Li2GeTeO6 (space group R3, No. 146) | r2SCAN meta-GGA | basal-plane hole effective mass: 7.6 mₑ | hole effective mass along the c axis: 4.4 mₑ
C14H12Cl2N2O (space group P-1, No. 2) | r²SCAN+rVV10 | effective hole mass 13° away from the [111] direction: 7.0 mₑ | hole effective mass at 8° from the b axis: 21 mₑ